* gas-phase dissociation Hf(OMe)3(SMe)⁻ → Hf(OMe)3 + SMe⁻: ωB97M-V//ωB97X-D3(BJ) (remark: not checked against measurements; the ion is at best metastable; a dipole-bound anion wouldn't show in this basis) D(0 K) 1.73 eV
* surface reaction BCl* + H* → HCl* + B* on the Ir(111) surface: optB88-vdW//rev-vdW-DF2 (remark: the same calculation in rev-vdW-DF2 missed its lab check; only an estimate, as no saddle converged) activation energy relative to the separately adsorbed reactants 1.94 eV